| Formula | Space group | Case | Functional | Remark | Result |
|---|---|---|---|---|---|
| BaSr2FeO5 | - | thin (010)-oriented layer, about 12 Å thick (on the ordered crystal's own axes) | GGA-PBEsol | - | maximum site-projected spin moment 3.412 Bohr magnetons |
| TiCoRhAl | I-4m2 | - | GGA-PBEsol | - | magnetization M 0.20 μB per atom |
| MgCdS2 | P-4m2, #115 | neutral S vacancy, 32-atom cell, from the pure elements | r²SCAN+rVV10 | doubtful: it includes the strain energy of another functional's geometry | E_form 3.65 eV |
| SrAuSi | P63/mmc, #194 | - | GGA-PBEsol | doubtful | DOS within ~0.4 eV of E_F 0.595 states/eV per atom |
| At2Br | C2, #5 | - | rev-vdW-DF2 | - | electron band mass 0.60 m_e |
| K3Ir2O6 | R-3, #148 | - | r²SCAN50+SOC | doubtful: the cells may be in different spin or electronic states, so their differences needn't come from the stated change | computed largest gap near E_F 1.860 eV; computed energy gap between occupied and unoccupied states 1.860 eV |
| TiTaSb(001) slab | I4/mmm, #139 | 14.3 Å film | HSE | - | computed E_gap 0.00 eV |
| InB2NSb2 | Cm, #8 | - | r²SCAN | doubtful: the average over energy may be far from the value at the Fermi level itself, and can even change the other way | DOS within ~0.4 eV of E_F 0.083 states/eV per atom |
| 15R-SiC | - | substitutional vanadium impurity at the Si site (site 5 of 5), 1 in 35 | r²SCAN | - | lattice constant a 3.084 Å; c lattice constant 37.84 Å; average bond length at the dopant site (4 nearest neighbors) 1.969 Å; per-atom volume change ΔV/V_0 0.564 % |
| Sb2Se2Te | R-3m, #166 | substitutional Au impurity at the Sb site, 1 in 26 | HSE | doubtful: the k-mesh, or the interpolation on it, may be too coarse | computed largest gap near E_F 0.708 eV |
| BaAg2Bi2 | P-1, #2 | substitutional Pb impurity at the Ag site (6-fold site), 1 in 12 | MGGAC | - | DOS within ~0.4 eV of E_F 0.308 states/eV per atom |
| Ag2GeSTe2 | Cmc21, #36 | - | r²SCAN+SOC | doubtful: it includes the strain energy of another functional's geometry | formation enthalpy -0.12 eV per atom |
| Y3CuZn2 | P4/mmm, #123 | - | HSEsol | - | DOS within ~0.4 eV of E_F 0.609 states/eV per atom |
| TiAgZnIn(110) slab | P4mm, #99 | 8.4 Å film | r²SCAN | - | workfunction 4.26 eV |
| ScZrN | P3m1, #156 | substitutional O impurity at the N site, 1 in 9 | OFR2 | doubtful: it includes the strain energy of another functional's geometry | substitution energy E_sub -1.62 eV |
| In7P5As2 | I-4m2, #119 | substitutional Zn impurity at the In site (site 2 of 4), 1 in 14 | r²SCAN+rVV10 | doubtful | computed largest gap near E_F 0.730 eV |